DFT results

When an F atom (bonded to Hf of the surface; accepting an H bond from O) of reacted XeF2 (split into Xe (on Hf) and 2 × F (on Hf)) on hydroxyl-covered monoclinic HfO$_2$($\bar{1}$11) with OH densities of 2.3 nm⁻² (terminal) and 2.3 nm⁻² (bridging) (adsorption density 0.76 nm⁻²) is calculated with PBEsol ΔSCF on r2SCAN+rVV10 geometries (remark: not checked against measurements; other products may be lower), the F 1s core-level shift with respect to Xe-bound F in gaseous XeF$_2$ is -1.71 eV. We ran transition-state theory on r2SCAN-D4//PBE0-D3(BJ) on the gas-phase reaction Sn(iPr)(NMe2)3 + NH3 → Sn(iPr)(NH2)(NMe2)2 + HNMe2 (remark: not checked against measurements; the barrier from the reactants' complex may be much higher) and found that its log10(k$_{obs}$/s⁻¹) under pseudo-first-order conditions, 100 Pa co-reactant, 200 °C is -1.7, its log10(k$_{obs}$/s⁻¹) under pseudo-first-order conditions, 100 Pa co-reactant, 300 °C is -0.9 and its log10(k$_{obs}$/s⁻¹) under pseudo-first-order conditions, 100 Pa co-reactant, 400 °C is -0.4. When an N atom (bonded to 2 C and Si, and to Al of the surface) of intact adsorbed SiMe3(NMe2) on F-terminated amorphous Al$_2$O$_3$ (7.2 F nm⁻²) (adsorption density 0.90 nm⁻²) is calculated with r2SCAN ΔSCF on r2SCAN+rVV10 geometries (remark: not checked against measurements; one small patch, and a learned potential made the glass; the surface is metastable, as it has a lower form; a bond of the surface opens), the N 1s core-level shift (CLS) from the N site with 2 C and one Si as nearest neighbors in an isolated DMATMS molecule is 2.39 eV, the N 1s XPS binding energy shift due to initial-state effects, relative to N attached to 2 C and Si in N-(trimethylsilyl)dimethylamine (TMSDMA) vapor is 3.40 eV and the core-hole screening contribution to the N 1s BE shift with respect to N bonded to 2 C and one Si in the free Me3SiNMe2 molecule is -1.01 eV. When an isolated pair of neutral La atoms (lowest electronic state found, spin-unrestricted) is calculated with scalar-relativistic r2SCAN, the ⟨S²⟩ value at R = 1.4 Å is 6.08, the ⟨S²⟩ value at R = 1.5 Å is 6.03, the ⟨S²⟩ value at R = 1.6 Å is 6.02, the ⟨S²⟩ value at R = 1.8 Å is 6.01, the ⟨S²⟩ value at R = 2 Å is 6.01 and the ⟨S²⟩ value at R = 2.2 Å is 0.26. We ran transition-state theory on ωB97M-V//r2SCAN+rVV10 on the reaction N-H* + AlEt3 → N-AlEt2* + C2H6 (first ligand exchange) on AlN(10$\bar{1}$0) with NH$_2$ on every surface Al and H on every surface N, one per atom (0.93 nm² surface cell) (remark: r2SCAN+rVV10 missed its lab check on barriers) and found that its lg(k/s⁻¹), adsorbed state → TS, at 100 °C is -3.1, its lg(k/s⁻¹), adsorbed state → TS, at 200 °C is 0.1, its lg(k/s⁻¹), adsorbed state → TS, at 300 °C is 2.2 and its lg(k/s⁻¹), adsorbed state → TS, at 400 °C is 3.6. We ran PBE0-D3(BJ)//ωB97X-D3(BJ) on the gas-phase dissociative electron attachment e⁻ + C6H5Br → C6H4Br⁻ (SMILES Brc1[c]cccc1) + H (parent molecule: bromobenzene) (remark: not checked against measurements) and found that its thermodynamic energy threshold E$_{thr}$ at 0 K is 3.06 eV. When a pair of neutral Zr and Ag atoms in vacuum (ΔE = E$_{pair}$ − ΣE_atom, lowest electronic state identified) is calculated with scalar-relativistic PBE0 (remark: not checked against measurements), the interaction energy at a separation of 0.7 Å is 928.3 eV, the interaction energy at a separation of 0.8 Å is 550.1 eV, the interaction energy at a separation of 0.9 Å is 328.4 eV, the interaction energy at a separation of 1 Å is 201.4 eV, the interaction energy at a separation of 1.1 Å is 126.7 eV and the interaction energy at a separation of 1.2 Å is 81.22 eV. We ran DFT (r2SCAN) on an interstitial hydrogen atom (H$_{i}$) in sinoite (disilicon dinitride oxide) (charge -1, C1 symmetry, local vibrational mode: the highest of 2, mainly a stretch of Si-H) (remark: the neighbours' giving way would lower it by roughly 2%) and found that its anharmonic fundamental frequency in the independent-mode approximation is 1939 cm⁻¹, its first overtone ν$_{02}$ (anharmonic) is 3833 cm⁻¹, its ν$_{anh}$(0→1) with D replacing H is 1401 cm⁻¹, its ν(H)/ν(D) (anharmonic) is 1.384 and its relative frequency shift due to anharmonicity Δν$_{anh}$/ν$_{harm}$ is -2.5 %. When anatase TiO$_2$(101), initially without adsorbates, modified by swapping 7.8 O per square nanometre for 2 F apiece (1.16 nm² surface cell) is calculated with r2SCAN+rVV10 (remark: a rebuilt layer, which a real surface needn't reach; from a provisional projection), the ICOHP(F-Ti), mean for added F bonded to 1 Ti is -6.50 eV and the mean ICOBI per F–Ti bond, added F with 1 Ti neighbors is 0.99. When an O atom (bonded to 1 In, 1 Ga and 2 Zn; 3.84 Å from the defect) at interstitial H (charge +1; as a hydroxyl; nearest metals Ga at 2.5 Å, In at 2.8 Å, In at 2.9 Å, In at 3.0 Å and In at 3.0 Å) in InGaZnO$_4$ in a low-density amorphous state at 4.75 g/cm³ is calculated with DFT (r2SCAN) (remark: such values missed their lab check; a learned potential made the glass; includes a lasting rearrangement of the glass; the sign means little, as η is near 1), the ¹⁷O NMR quadrupolar coupling parameter C_Q is 2.46 MHz and the quadrupole asymmetry parameter η is 0.96. When the reaction Si-H* + SiH4 → Si-SiH3* + H2 on Si(110), with one H on each top Si atom (1.25 nm² cell) is calculated with optB88-vdW//r2SCAN+rVV10 (remark: not checked against measurements), the reaction energy from the separated reactants to the adsorbed products is -0.18 eV, the net reaction energy with reactants and products at infinite separation is -0.12 eV and the byproduct desorption energy, E$_{des}$ is 0.06 eV. When HF$_2$⁻-mediated Si–O bond scission in the SiO$_2$ model cluster Si(OH)F$_2$-OSiH$_3$ in water (4 additional explicit water molecules, 1 M etchant, associative mechanism) is calculated with ωB97M-V/SMD//B3LYP-D4 (remark: this method missed its lab check), the ΔG of the reactant complex vs. separated reactants (25 °C) is 23.4 kJ/mol, the ΔG(separated reactants → TS1) for Si-F formation with 2 H transfers at 25 °C is 25.4 kJ/mol, the Gibbs free energy at 25 °C of adduct intermediate Int1 referenced to the infinitely separated reactants is -6.3 kJ/mol, the ΔG(separated reactants → TS2) for Si–F bond formation with transfer of H at 25 °C is 21.3 kJ/mol, the relative Gibbs energy of the adduct INT2 (25 °C, separated reactants as zero) is 6.5 kJ/mol and the G$_{rel}$ of the 3rd intermediate (adduct, T = 25 °C, zero at isolated reactants) is -4.0 kJ/mol. We ran DFT (PBEsol) on a 5-atom Cu cluster on monolayer WSe2 (lowest form found, unreacted with the surface) (remark: the same calculation in r2SCAN+rVV10 missed its lab check; the flat form isn't level) and found that its cluster binding energy per atom vs. separated adatoms on the surface (positive = bound) is 1.00 eV, its adatom detachment energy (one atom, final state an isolated adatom) is 1.53 eV, its excess energy per atom relative to the bulk metal is 1.70 eV, its binding energy per atom relative to free atoms (positive = bound) is 2.38 eV and its fragmentation energy, N → 3 + 2 atoms, both fragments adsorbed is 1.83 eV. We ran HSE06 on r2SCAN+rVV10 geometries on Pca21-phase HfO$_2$ with calcium on 3.12% of its cation sites, 1.56% of its O sites vacant to compensate and a further 1.56% vacant without compensation (zero stress, one Hf$_{31}$CaO$_{62}$ special quasirandom structure (SQS)) (remark: not checked against measurements) and found that its computed band gap (counting any defect levels) is 2.5 eV. We ran HSE06 on r2SCAN geometries on an In atom (bonded to 6 O at 2.10 to 2.29 Å) in a-InGaZnO (In:Ga:Zn = 4:2:3) (undefected host, quenched structure no. 1) (remark: such values missed their lab check, which had only other elements; a learned potential made the glass) and found that its C_Q (e²qQ/h) of ¹¹⁵In is -113 MHz. When crystalline InGaZnO$_4$ (R3m) at a substitutional Sb doping level of 1.4×10²¹/cm³ (Ga-site fraction 11.1%) (periodically doped crystal, Ga and Zn segregated by layer, neutral dopants, cell held at the pristine r2SCAN size and shape, no spin-orbit interaction) is calculated with DFT (r2SCAN) (remark: not checked against measurements), the valence-band shift ΔE$_v$ relative to the undoped crystal, aligned at the host cores is 0.000 eV, the valence-band-edge spectral weight after doping is 97 % and the antimony character of the valence band edge is 0.1 %.